First-principles data

At the r2SCAN+rVV10 level, HgCdTe2 (I-42d) shows a Te 5p PDOS per atom integrated over occupied states of 5.0 and a centre of gravity of the occupied Te 5p states with respect to the top of the valence band of -2.22 eV.

According to r2SCAN meta-GGA, La4Co3RuSi4 (P-4m2) has a La 5d PDOS per atom integrated over occupied states of 2.4, an occupied La 5d band center relative to the Fermi level of -1.98 eV, a La 4f PDOS per atom integrated over occupied states of 0.2, an occupied La 4f band center relative to the Fermi level of -1.75 eV, a Co 3d PDOS per atom integrated over occupied states of 7.9 and an occupied Co 3d band center relative to the Fermi level of -1.96 eV.

According to r2SCAN meta-GGA, RbRa2IO6 (R-3) has a Rb 4p PDOS per atom integrated over occupied states of 5.9, a centre of gravity of the occupied Rb 4p states with respect to the top of the valence band of -8.91 eV, an I 5p PDOS per atom integrated over occupied states of 1.4, a centre of gravity of the occupied I 5p states with respect to the top of the valence band of -5.33 eV, an O 2p PDOS per atom integrated over occupied states of 5.2 and a centre of gravity of the occupied O 2p states with respect to the top of the valence band of -1.79 eV.

At the r2SCAN+U+rVV10 level, VSbF2 (C2/m) shows a V 3d PDOS per atom integrated over occupied states of 3.4, an occupied V 3d band center relative to the Fermi level of -1.74 eV, a Sb 5s PDOS per atom integrated over occupied states of 1.9, an occupied Sb 5s band center relative to the Fermi level of -8.83 eV, a Sb 5p PDOS per atom integrated over occupied states of 3.1 and an occupied Sb 5p band center relative to the Fermi level of -2.48 eV.

At the r2SCAN+rVV10 level, Ca3ScTe4 (Cmmm) shows a Sc 3d PDOS per atom integrated over occupied states of 1.8, an occupied Sc 3d band center relative to the Fermi level of -2.74 eV, a Te 5s PDOS per atom integrated over occupied states of 1.8, an occupied Te 5s band center relative to the Fermi level of -12.32 eV, a Te 5p PDOS per atom integrated over occupied states of 5.2 and an occupied Te 5p band center relative to the Fermi level of -3.91 eV.

According to r2SCAN meta-GGA, HfZr14Ta (Amm2) has a Hf 5d PDOS per atom integrated over occupied states of 2.9, an occupied Hf 5d band center relative to the Fermi level of -1.46 eV, a Zr 4d PDOS per atom integrated over occupied states of 3.1, an occupied Zr 4d band center relative to the Fermi level of -1.43 eV, a Ta 5d PDOS per atom integrated over occupied states of 4.1 and an occupied Ta 5d band center relative to the Fermi level of -1.55 eV.

At the r2SCAN meta-GGA level, TlBa2NpO6 (C2/m) shows a Np 6d PDOS per atom integrated over occupied states of 1.8, a centre of gravity of the occupied Np 6d states with respect to the top of the valence band of -3.69 eV, a Np 5f PDOS per atom integrated over occupied states of 3.5, a centre of gravity of the occupied Np 5f states with respect to the top of the valence band of -2.51 eV, an O 2p PDOS per atom integrated over occupied states of 4.8 and a centre of gravity of the occupied O 2p states with respect to the top of the valence band of -2.51 eV.

At the r2SCAN meta-GGA level, Ti2TaSb (Ama2) shows a Sb 5p PDOS per atom integrated over occupied states of 3.7 and an occupied Sb 5p band center relative to the Fermi level of -4.36 eV.